At the HSE06 level, cubic MgMo$_{2}$O$_{4}$ (Fd$\bar{3}$m) shows a heat of formation of -1.98 eV/atom. At the r²SCAN+rVV10 level, monoclinic Mo$_{2}$SiO$_{7}$ (P2) shows a cell volume per atom of 12.1 A^3/atom. At the PBEsol level, a (201)-oriented tetragonal TiIn surface (P4/mmm) shows an E$_{surf}$ of 1.56 J m-2. According to r²SCAN, trigonal La$_{3}$YO$_{6}$ (P$\bar{3}$m1) has a magnetic moment per atom of 0.00 Bohr magnetons per atom.